Calculated properties

LAK on r2SCAN geometries run on a-InGaZnO₄ (low density, 5.24 g/cc), Ga atom (bonded to 4 O; 3.29 Å from the defect) at an O vacancy (charge 0; the missing O was bonded to 2 Ga and 1 Zn; nearest metals Ga at 1.4 Å, Ga at 1.6 Å, Zn at 2.2 Å, Ga at 3.3 Å and In at 3.3 Å) (remark: such values missed their lab check; a learned potential made the glass) finished: quadrupole interaction constant C_Q of the ⁷¹Ga nucleus = -7.9 MHz